| compound | space group | system | theory | remark | result | experimental value |
|---|---|---|---|---|---|---|
| Ga2AlAs2P | I-4m2 | - | PET-MAD-S 1.6 (machine-learned potential) | - | lowest optical-branch frequency at the BZ center (negative for an imaginary mode) 85.53 cm^-1 | - |
| Ta2ScYO8 | P2 | +1% axial strain in the [010] direction | MACE-MPA-0 (machine-learned potential) | - | strain energy 0.465 meV per atom; applied uniaxial stress (σ > 0 for tension) 1.199 GPa | - |
| AlGa5N6 | R3 | +1% axial strain along [0001] at fixed cross-section | DFT (r2SCAN) | - | hole effective mass m_h* harmonically averaged over directions 0.551 m_e; strain energy 1.295 meV per atom; applied uniaxial stress (σ > 0 for tension) 3.935 GPa | - |
| Ni5Co3B4 | Amm2 | - | PET-OMat-S (machine-learned potential) | - | bulk elastic modulus 257 GPa | - |
| NdRbTe2 | R-3m | in the unit cell of KNdTe2 | DFT (PBE) | - | total magnetic moment per atom 0.75 μ_B/atom | - |
| Cu2GePAs | P4mm | - | PET-MAD-S 1.6 (machine-learned potential) | - | formation enthalpy 0.17 eV/atom | - |
| GeSi7 | P-43m | biaxially strained by -3.6% in the (001) plane | DFT (PBE) | - | lowest optical-branch frequency at the BZ center (negative for an imaginary mode) 98.95 cm^-1 | - |
| scheelite-type ReNaO4 | - | - | RPBE | doubtful: it includes the strain energy of another functional's geometry | formation enthalpy -1.70 eV/atom | formation enthalpy -1.8 eV/atom (298.15 K) |